First-principles data

With vdW-DF, we obtain for SnReF₆ [R-3] a net spin moment of 0.38 μB per atom. Calculations on EuFCl [P4/nmm] (under uniaxial strain of -1% in the [001] direction) with HSE06 yield a net spin moment of 2.33 μB per atom. With LDA, we obtain for NaLi₂MoO₄ [P-42₁m] a net spin moment of 0.06 μB per atom. With PBEsol, we obtain for Co₃Ru₂Cu₂ [C2/m] a net spin moment of 0.55 μB per atom. Calculations on FeInPb [Ima2] with mBEEF yield a net spin moment of 0.84 μB per atom. Calculations on LiCrS2 [C2/m] with AM05 yield a net spin moment of 0.00 μB per atom. Calculations on MnFe₁₁Ag₄Pd₂Ni₂ [I4mm] with PBEsol yield a net spin moment of 1.68 μB per atom. Calculations on CrCo₅ [Amm2] with PBEsol (remark: doubtful) yield a net spin moment of 0.72 μB per atom. With r²SCAN+SOC, we obtain for NpRh₂Ge₂ [I4/mmm] a net spin moment of 0.83 μB per atom. Calculations on TaFePt2 [I4/mmm] (spins up-up-down) with PBEsol yield a net spin moment of 0.17 μB per atom. With LDA, we obtain for CoPt₂Cu [P4/mmm] a net spin moment of 0.63 μB per atom. Calculations on CePd₂Zn₃ [P6/mmm] (with the lattice vectors of CeFe₂Zn₃) with MS-B86bl yield a net spin moment of 0.14 μB per atom. With LDA (VWN), we obtain for RhCo₃Ni₂Al₆ [I4/mmm] a net spin moment of 0.00 μB per atom. Calculations on RhPd₃ [Pmmn] with HSE12s yield a net spin moment of 0.74 μB per atom. With AM05, we obtain for Y₂PdMn₃Al₄ [P-4m2] a net spin moment of 0.98 μB per atom. With LAK, we obtain for NbRuCoGa [F-43m] (on the lattice of NbRuCoAl) a net spin moment of 0.25 μB per atom.